## H–Si(100)(2×1) with one Si–H bond per dimer atom, surface Si atom (bonded to H and 2 Si, and to O of the adsorbate; level with the adsorbate-free surface's top heavy atom) beside reacted MoOCl4 (split into Cl4Mo (on H) and O (on Si)), adsorption density 0.85 nm⁻²
r2SCAN ΔSCF on r2SCAN+rVV10 geometries results
remark: its lab check passed, but had no case like this; other products may be lower
Si 2p3/2 core-level binding energy (CLBE, from the surface's pre-adsorption vacuum level, aligned to one measured peak): 105.28 eV
silicon 2p3/2 core-electron binding energy shift (ΔCEBE) from the same level in the substrate: 1.43 eV
initial-state component of the Si 2p3/2 binding energy shift with respect to the substrate line: 0.90 eV
core-hole screening contribution to the Si 2p3/2 BE shift relative to the substrate signal: 0.53 eV